[r2SCAN] alpha-Al2O3, C-for-O substitution (C_O), charge +3, C1 symmetry, local vibrational mode: the highest of 2 (remark: its lab check passed, but had no case like this): harmonic wavenumber = 1035 cm-1, harmonic wavenumber (¹³C in place of ¹²C at the defect's C) = 1010 cm-1, harmonic wavenumber (¹⁸O in place of ¹⁶O at an O 1.42 Å from the defect's C) = 1022 cm-1
[rev-vdW-DF2] Si(100)-(2×1), with one OH and one H on each dimer, and every OH on the same side of the row, band of the umbrella of CH3 bonded to C (mixed with the wag of CH2 bonded to C and N; 3 modes per cell) at the reacting site after the step O-H* + Hf(NEtMe)4 → O-Hf(NEtMe)3* + HNEtMe, 1.2 nm² cell (remark: the product may have lower forms): harmonic wavenumber (intensity-weighted mean) = 1349 cm-1
[HSE06 at r2SCAN's lattice] alpha-quartz SiO2 (space group P3221), F on O's site next to interstitial H, charge 0, C1 symmetry, local vibrational mode: the highest of 4, mainly a stretch of Si-H: harmonic wavenumber = 2518 cm-1
[HSE06 at r2SCAN's lattice] m-ZrO2, complex formed by interstitial H and an Y-for-Zr substitution (H_i–Y_Zr), charge 0, C1 symmetry, local vibrational mode: the 2nd highest of 2, a bend or wag of H across its bond to O: harmonic wavenumber = 903 cm-1
[rev-vdW-DF2] hydroxylated (-111) face of monoclinic-phase HfO2 with singly coordinated OH at 2.3 nm⁻² and bridging OH at 2.3 nm⁻², band of the skeletal bend at Si bonded to two C, N and O (mixed with the Hf-O stretch of O bonded to Hf and Si; the higher in wavenumber of 2 such; one mode per cell) at the reacting site after the step O-H* + SiMe2(NMe2)2 → O-SiMe2(NMe2)* + HNMe2, in-plane cell area of 1.3 nm² (remark: such values missed their lab check in r2SCAN+rVV10; the product may have lower forms; less sure, as it couples to atoms that were held): harmonic wavenumber = 472 cm-1
[r2SCAN+rVV10] H-passivated Ge(100)-2×1 surface made up of H–Ge–Ge–H dimers, band of the bend of GeH bonded to three Ge (6 modes per cell) at the reacting site before the step Ge-H* + MoO2Cl2 → Ge-MoO2Cl* + HCl, in-plane cell area of 1.3 nm²: harmonic wavenumber (intensity-weighted mean) = 554 cm-1, harmonic wavenumber with D in place of H = 395 cm-1
[r2SCAN+rVV10] amorphous InGaZnO4 slab bearing 6.9 OH per square nanometer of surface, band of the bend of OH bonded to In and Zn (mixed with the bend of OH bonded to two Zn; the lower in wavenumber of 2 such; one mode per cell), in-plane cell area of 1.2 nm² (remark: such values missed their lab check in r2SCAN+rVV10; one small patch, and a learned potential made the glass): harmonic wavenumber = 602 cm-1, harmonic wavenumber with D in place of H = 458 cm-1
[RPBE at r2SCAN's lattice] beta-Si3N4, complex formed by a P-for-Si substitution and a Mg-for-Si substitution (P_Si–Mg_Si), charge -1, C1 symmetry, local vibrational mode: the 3rd highest of 4 found about its light atoms, in a phonon gap (remark: its lab check passed, but had no case like this; further local modes may be missing): harmonic wavenumber = 821 cm-1
[PBEsol at r2SCAN's lattice] 4H-SiC, complex formed by interstitial O and interstitial H (O_i–H_i), 4H polytype, charge +1, Cs symmetry, local vibrational mode: the 2nd highest of 7, a bend or wag of H across its bond to C: harmonic wavenumber = 1455 cm-1
[ωB97X-D3(BJ)] gaseous BBrI2⁻, doublet, anion of: bromodiiodoborane: harmonic wavenumber (mode 1 of 6 in ascending order) = 95 cm-1, harmonic wavenumber (mode 2 of 6 in ascending order) = 109 cm-1, harmonic wavenumber (mode 3 of 6 in ascending order) = 163 cm-1, harmonic wavenumber (mode 4 of 6 in ascending order) = 351 cm-1, harmonic wavenumber (mode 5 of 6 in ascending order) = 582 cm-1, harmonic wavenumber (mode 6 of 6 in ascending order) = 632 cm-1
[rev-vdW-DF2] AlN(0001) surface with 75% of the surface Al sites terminated by NH2 and 25% by NH3, band of the scissor of NH2 bonded to Al (the higher in wavenumber of 2 such; 2 modes per cell), in-plane cell area of 1.0 nm² (remark: the slab has an unscreened polarization field): harmonic wavenumber (intensity-weighted mean) = 1548 cm-1
[ωB97X-D3(BJ)] gaseous HNCO⁻, doublet, anion of: isocyanic acid (remark: the ion is at best metastable): harmonic wavenumber (mode 1 of 6 in ascending order) = 620 cm-1, harmonic wavenumber (mode 2 of 6 in ascending order) = 669 cm-1, harmonic wavenumber (mode 3 of 6 in ascending order) = 1156 cm-1, harmonic wavenumber (mode 4 of 6 in ascending order) = 1224 cm-1, harmonic wavenumber (mode 5 of 6 in ascending order) = 1745 cm-1, harmonic wavenumber (mode 6 of 6 in ascending order) = 3542 cm-1
[HSE06 at r2SCAN's lattice] GaN, complex formed by a S-for-N substitution and a Fe-for-Ga substitution (S_N–Fe_Ga), charge +1, C3v symmetry, local vibrational mode: the 2nd highest of 2, 2-fold degenerate, in a phonon gap (remark: its lab check passed, but had no case like this): harmonic wavenumber = 394 cm-1
[r2SCAN+rVV10] hydroxylated bixbyite Y2O3(111) surface with 3.1 bridging OH/nm², band of the O-H stretch of OH bonded to three Y (6 modes per cell), in-plane cell area of 1.9 nm² (remark: such values missed their lab check in r2SCAN+rVV10): harmonic wavenumber (intensity-weighted mean) = 3811 cm-1, anharmonic wavenumber (Morse estimate) = 3624 cm-1, harmonic wavenumber with D in place of H = 2774 cm-1